Q: What does PBEsol+DMFT give for Ti6O (Cmmm)?
A: The maximum dynamically screened moment of a d shell in the paramagnetic state is 0.160 μ_B, the maximum instantaneous local moment of a d shell is 1.657 μ_B and the ratio of the quasiparticle effective mass to the band mass is 1.255.

Q: What does PBEsol+DMFT give for Y2MnPt3Ga4 (P-4m2)?
A: The maximum dynamically screened moment of a d shell in the paramagnetic state is 3.120 μ_B and the maximum instantaneous local moment of a d shell is 3.361 μ_B.

Q: What does PBEsol+DMFT give for Ti2Pt (I4/mmm)?
A: The maximum dynamically screened moment of a d shell in the paramagnetic state is 0.059 μ_B and the maximum instantaneous local moment of a d shell is 1.632 μ_B.

Q: What does PBEsol+DMFT give for the Re_V defect in high-pressure δ-vanadium(V) oxide (1 in every 8 substituted)?
A: The maximum dynamically screened moment of a d shell in the paramagnetic state is 0.772 μ_B and the maximum instantaneous local moment of a d shell is 1.595 μ_B.

Task: estimate the PBEsol+DMFT result for a (110)-oriented CoPt2Pd surface (P4/mmm) (7.6 Å slab).
Answer: maximum dynamically screened moment of a d shell in the paramagnetic state 1.832 μ_B and maximum instantaneous local moment of a d shell 2.011 μ_B

Q: What does PBEsol+DMFT give for Nb3VN4 (P3m1)?
A: The maximum dynamically screened moment of a d shell in the paramagnetic state is 0.487 μ_B and the maximum instantaneous local moment of a d shell is 1.823 μ_B.

Q: What does PBEsol+DMFT give for MoRuCoAl9 (R3)?
A: The maximum dynamically screened moment of a d shell in the paramagnetic state is 0.738 μ_B and the maximum instantaneous local moment of a d shell is 1.722 μ_B.

Task: estimate the PBEsol+DMFT result for a neutral Ni-on-Cr antisite in ZrCrNi4 (F-43m) (24-atom cell) (remark: not the ground state).
Answer: maximum dynamically screened moment of a d shell in the paramagnetic state 4.111 μ_B and maximum instantaneous local moment of a d shell 4.232 μ_B

Q: What does PBEsol+DMFT give for ZrFeZn4 (F-43m)?
A: The maximum dynamically screened moment of a d shell in the paramagnetic state is 0.222 μ_B and the maximum instantaneous local moment of a d shell is 1.895 μ_B.

Task: estimate the PBEsol+DMFT result for Ti2GaSi2 (C2/m).
Answer: maximum dynamically screened moment of a d shell in the paramagnetic state 0.098 μ_B, maximum instantaneous local moment of a d shell 1.646 μ_B and ratio of the quasiparticle effective mass to the band mass 1.153

Task: estimate the PBEsol+DMFT result for a (010)-oriented Nb2VSe4 surface (C2/m) (6.9 Å slab) (remark: not the ground state).
Answer: maximum dynamically screened moment of a d shell in the paramagnetic state 2.985 μ_B and maximum instantaneous local moment of a d shell 3.158 μ_B

Task: estimate the PBEsol+DMFT result for a (100)-oriented CrIr2Rh surface (I-4m2) (7.5 Å slab).
Answer: maximum dynamically screened moment of a d shell in the paramagnetic state 4.082 μ_B and maximum instantaneous local moment of a d shell 4.217 μ_B